First-principles data

rev-vdW-DF2 run on subsurface interstitial F under the Si-terminated hexagonal MoSi₂(10-11) surface, 9.8 F/nm² adlayer (7 per cell), weakest-bound atom placed in its most stable position 2.15 to 4.3 Å beneath the surface, all others adsorbed (remark: metastable, as a structure with a displaced host atom lies lower) finished: frequency ν of the softest of the three localized F modes with the host held fixed = 164 cm-1, vibrational wavenumber of F in the frozen host (intermediate mode of three) = 306 cm-1, vibrational wavenumber of F in the frozen host (highest of its three modes) = 414 cm-1
rev-vdW-DF2 run on transition state for F diffusion into Ir(111), the most weakly bound atom of an adsorbed layer of 10.3 F atoms/nm² (6 per cell), with the others left on the surface, between its most stable site on the surface and that 2.15 to 4.3 Å deep (remark: rough, as the saddle is mainly a motion of other atoms; the saddle leads to a state with a displaced host atom) finished: lower transverse-mode frequency of fluorine in the rigid-lattice approximation = 358 cm-1, upper transverse-mode frequency of fluorine in the rigid-lattice approximation = 393 cm-1
rev-vdW-DF2 run on interstitial F in the Mo(111) subsurface, least tightly bound of 5 adsorbed F per cell (9.7 per nm²), incorporated at its most favorable site up to 2.15 Å into the slab, with the others kept on the surface (remark: metastable, as a structure with another adatom moved lies lower) finished: frequency ν of the softest of the three localized F modes with the host held fixed = 318 cm-1, vibrational wavenumber of F in the frozen host (intermediate mode of three) = 441 cm-1, vibrational wavenumber of F in the frozen host (highest of its three modes) = 474 cm-1